Computed values

Task: estimate the DFT-r2SCAN result for ScPd6Ge2 (P-62m).
Answer: lattice constant a 7.245 Å, lattice constant c 3.056 Å, density 9.907 g/cm³, mean distance to the nearest neighbour 2.578 Å and mean distance from Ge to its 11 nearest neighbours 2.752 Å

Q: What does DFT-HSE06 give for orthorhombic RbNa2Bi (Pmmn)?
A: The lattice constant a is 5.495 Å, the lattice constant b is 7.289 Å, the lattice constant c is 7.737 Å, the density is 3.649 g/cm³, the mean distance to the nearest neighbour is 3.402 Å and the shortest distance between two atoms is 3.227 Å.

Q: What does DFT-r2SCAN give for tetragonal SrZrPt2 (P4/mmm)?
A: The lattice constant a is 3.418 Å, the lattice constant c is 7.451 Å, the density is 10.85 g/cm³, the mean distance to the nearest neighbour is 2.943 Å and the shortest distance between two atoms is 2.816 Å.

Q: What does DFT-r2SCAN give for Co substituting for Pd in PdTe2 (P-3m1) (1 in 9)?
A: The lattice constant a is 4.045 Å, the lattice constant c is 5.254 Å, the mean distance from the doped site to its 6 nearest neighbours is 2.569 Å and the change in volume per atom is -0.698 %.

Task: estimate the DFT-r2SCAN result for O substituting for N (next to 1 Al and 3 Ga) in GaAlN2 (R3m) (1 in 16).
Answer: lattice constant a 3.144 Å, lattice constant c 30.84 Å, mean distance from the doped site to its 4 nearest neighbours 1.981 Å and change in volume per atom 0.903 %

Task: estimate the DFT-r2SCAN result for tetragonal Ba2ZnGa4Si3 (P-4m2).
Answer: lattice constant a 4.629 Å and lattice constant c 10.07 Å

Q: What does DFT-r2SCAN give for rhombohedral Cu6Zn (R-3)?
A: The lattice constant a is 6.742 Å, the lattice constant c is 6.243 Å, the density is 9.053 g/cm³, the mean distance to the nearest neighbour is 2.534 Å and the shortest distance between two atoms is 2.531 Å.

Task: estimate the DFT-r2SCAN result for tetragonal La2NiN2 (I4/mmm).
Answer: lattice constant a 3.760 Å and lattice constant c 12.05 Å

Task: estimate the r²SCAN+D3(BJ) result for Se on the I site in rhombohedral calcium iodide (R-3m) (1 in 24).
Answer: lattice constant a 4.486 Å, lattice constant c 20.94 Å, mean distance from the doped site to its 3 nearest neighbours 2.900 Å and change in volume per atom -0.419 %

Task: estimate the rVV10 result for monoclinic MnTa2S6 (C2/m).
Answer: lattice constant a 15.43 Å, lattice constant b 3.406 Å, lattice constant c 7.095 Å, density 5.721 g/cm³, mean distance to the nearest neighbour 2.397 Å and β of the conventional cell 108.5 °

Task: estimate the DFT-PBEsol result for Sc on the Pd site in L12 FePd3 (1 in 24).
Answer: lattice constant a 3.836 Å, mean distance from the doped site to its 12 nearest neighbours 2.738 Å and change in volume per atom 0.815 %

Q: What does DFT-r2SCAN give for hexagonal VNi3 (P63/mmc)?
A: The lattice constant a is 4.938 Å, the lattice constant c is 4.116 Å, the density is 8.673 g/cm³, the mean distance to the nearest neighbour is 2.464 Å and the mean distance from V to its 12 nearest neighbours is 2.487 Å.

Q: What does DFT-r2SCAN give for tetragonal CoPdNi2 (P4/mmm)?
A: The lattice constant a is 2.586 Å, the lattice constant c is 7.037 Å, the density is 9.980 g/cm³, the mean distance to the nearest neighbour is 2.474 Å and the shortest distance between two atoms is 2.437 Å.

Task: estimate the DFT-r2SCAN result for CaCoSb2 (P4/nmm).
Answer: lattice constant a 4.331 Å, lattice constant c 10.01 Å, density 6.062 g/cm³, mean distance to the nearest neighbour 2.835 Å and shortest distance between two atoms 2.507 Å

Q: What does DFT-r2SCAN give for Ga on the Si site (site 2 of 3) in hexagonal Mg9Si5 (P63/m) (1 in 10)?
A: The lattice constant a is 7.158 Å, the lattice constant c is 12.29 Å, the mean distance from the doped site to its 7 nearest neighbours is 2.785 Å and the change in volume per atom is 0.497 %.

Task: estimate the DFT-r2SCAN result for Sn on the Cr site in monoclinic Cr2Si2O7 (C2/m) (1 in 6) (remark: not the ground state).
Answer: lattice constant a 6.304 Å, lattice constant b 8.262 Å, lattice constant c 4.594 Å, mean distance from the doped site to its 6 nearest neighbours 2.293 Å and change in volume per atom 1.848 %

Task: estimate the DFT-r2SCAN result for Bi on the Si site in monoclinic Ti3SiO8 (P2/m) (1 in 4).
Answer: lattice constant a 4.565 Å, lattice constant b 2.935 Å, lattice constant c 9.115 Å, mean distance from the doped site to its 6 nearest neighbours 2.170 Å and change in volume per atom 4.404 %

Q: What does DFT-r2SCAN give for In on the Nb site in hexagonal Nb3Te4 (P63/m) (1 in 18)?
A: The lattice constant a is 10.86 Å, the lattice constant c is 3.726 Å, the mean distance from the doped site to its 8 nearest neighbours is 3.079 Å and the change in volume per atom is 2.423 %.

Task: estimate the DFT-r2SCAN result for Li on the Si site (site 1 of 3) in 6H-silicon carbide (1 in 24).
Answer: lattice constant a 3.085 Å, lattice constant c 15.18 Å, mean distance from the doped site to its 4 nearest neighbours 2.091 Å and change in volume per atom 0.915 %

Task: estimate the DFT-r2SCAN result for tetragonal Cs3OsO4 (I4/mmm).
Answer: lattice constant a 6.834 Å and lattice constant c 7.915 Å

Q: What does DFT-r2SCAN give for rhombohedral ZrNb2N3 (R32)?
A: The lattice constant a is 5.252 Å and the lattice constant c is 16.70 Å.

Task: estimate the DFT-r2SCAN result for rhombohedral CaPd2NiGa4 (R-3m).
Answer: lattice constant a 4.192 Å and lattice constant c 26.83 Å

Q: What does DFT-r2SCAN give for MgLa2Co2 (C2/m)?
A: The lattice constant a is 9.664 Å, the lattice constant b is 5.795 Å, the lattice constant c is 4.418 Å, the density is 6.337 g/cm³, the mean distance to the nearest neighbour is 2.674 Å and the β of the conventional cell is 117.2 °.

Task: estimate the DFT-HSE06 result for K on the Cs site (site 2 of 2) in trigonal Cs3As2Cl9 (P-3m1) (16.7% K).
Answer: lattice constant a 7.563 Å, lattice constant c 9.051 Å, mean distance from the doped site to its 12 nearest neighbours 3.722 Å and change in volume per atom -1.302 %

Task: estimate the DFT-r2SCAN result for In substituting for Sn (site 1 of 5) in Sn5Ge11 (Cm) (1 in 15).
Answer: lattice constant a 7.273 Å, lattice constant b 4.199 Å, lattice constant c 27.91 Å, mean distance from the doped site to its 4 nearest neighbours 2.740 Å and change in volume per atom -0.338 %

Q: What does DFT-r2SCAN give for Si on the Bi site in cubic potassium bismuthide (1 in 8)?
A: The lattice constant a is 8.584 Å, the mean distance from the doped site to its 8 nearest neighbours is 3.630 Å and the change in volume per atom is -0.680 %.

Q: What does rVV10 give for triclinic ordered TiSnS0.5Se3.5 (P1)?
A: The lattice constant a is 6.715 Å, the lattice constant b is 7.003 Å and the lattice constant c is 7.003 Å.

Task: estimate the DFT-PBEsol result for S on the F site in cubic SrMoF6 (Fm-3m) (1 in 24).
Answer: lattice constant a 8.644 Å, mean distance from the doped site to its nearest neighbour 2.134 Å and change in volume per atom -1.848 %

Q: What does DFT-PBEsol give for triclinic KHSe3 (P-1)?
A: The lattice constant a is 6.325 Å, the lattice constant b is 6.420 Å and the lattice constant c is 6.476 Å.

Q: What does DFT-r2SCAN give for C on the S site in trigonal Pd2InS3 (P-3m1) (1 in 18)?
A: The lattice constant a is 7.143 Å, the lattice constant c is 5.097 Å, the mean distance from the doped site to its 4 nearest neighbours is 2.131 Å and the change in volume per atom is -1.713 %.

Task: estimate the DFT-PBEsol result for a thin (001)-oriented layer of Ni2PtF8 (about 8 Å thick (on the ordered crystal's own axes)) (remark: not the ground state).
Answer: lattice constant a 6.652 Å, lattice constant b 9.253 Å, mean distance to the nearest neighbour 1.947 Å and height between the outermost atoms 6.746 Å

Task: estimate the DFT-r2SCAN result for ScInGaN3 (C2).
Answer: lattice constant a 5.466 Å, lattice constant b 9.595 Å and lattice constant c 5.413 Å